DFT results

RPBE on rescaled rev-vdW-DF2 geometries predicts that Hf in place of one Si atom in the top plane of the Si-terminated MnP-type RhSi(011) surface (axes b < a < c) (remark: the same calculation in rev-vdW-DF2 missed its lab check on pure metals) has a substitution energy (Hf taken from solid Hf, Si returned to solid Si) of 0.50 eV.

r²SCAN+rVV10 on rescaled rev-vdW-DF2 geometries gives W substituting for one Ti atom at a depth of 1.8 Å in Si-terminated C54 TiSi₂(111) (lattice parameters a < b < c) (remark: the same calculation in rev-vdW-DF2 missed its lab check on pure metals; the clean surface is partly reconstructed) a substitution energy (W taken from solid W, Ti returned to solid Ti) of 1.32 eV and a segregation energy (from the like site 4.7 Å deep, negative if this site is favored) of 0.50 eV.

r²SCAN+rVV10 on rescaled rev-vdW-DF2 geometries predicts that one gallium atom incorporated on the scandium sublattice of Al₃Sc at 2.6 Å below the Al/Sc-terminated (111) face (remark: the same calculation in rev-vdW-DF2 missed its lab check on pure metals) has a substitution energy (Ga taken from gaseous GaH3 minus 3/2 H2, Sc returned to solid Sc) of 0.99 eV and a segregation energy (from the like site 4.9 Å deep, negative if this site is favored) of -0.52 eV.

BEEF-vdW on rescaled rev-vdW-DF2 geometries gives Br filling a single Ni vacancy 4.4 Å beneath the δ-Ni₂Si(100) surface with Ni termination (lattice constants ordered b < a < c) (remark: the same calculation in rev-vdW-DF2 missed its lab check on pure metals; the clean slab may be magnetic; metastable, as a structure with a displaced host atom lies over 1 eV lower) a substitution energy (Br taken from gaseous HBr minus ½ H2, Ni returned to ferromagnetic solid Ni) of 5.54 eV.

rev-vdW-DF2 predicts that a substitutional Sb impurity at a lattice site 5.2 Å beneath the (110) surface of Rh (remark: this method missed its lab check on pure metals) has a substitution energy (Sb taken from gaseous SbH3 minus 3/2 H2, Rh returned to solid Rh) of -1.76 eV.

BEEF-vdW on rescaled rev-vdW-DF2 geometries predicts that the ZrSi₂(021) slab with one P atom substituted at the Zr site 4.3 Å below its Si-terminated surface (axes c < a < b, P relaxes off the site) (remark: the same calculation in rev-vdW-DF2 missed its lab check on pure metals) has a substitution energy (P taken from gaseous PH3 minus 3/2 H2, Zr returned to solid Zr) of 4.10 eV.

RPBE on r²SCAN geometries gives Ag on Ta's site in amorphous Ru50Ta50 (mean over sites) (remark: not checked against measurements; a learned potential made the glass; only 2 sites gave a value) a substitution energy (against bulk Ag and bulk Ta) of 1.39 eV.

r²SCAN+rVV10 on rescaled rev-vdW-DF2 geometries gives Sb in place of one Al atom in the top plane of the Al-terminated RuAl(100) surface (remark: the same calculation in rev-vdW-DF2 missed its lab check on pure metals) a substitution energy (Sb taken from gaseous SbH3 minus 3/2 H2, Al returned to solid Al) of -1.29 eV and a segregation energy (from the like site 5.8 Å deep, negative if this site is favored) of -0.89 eV.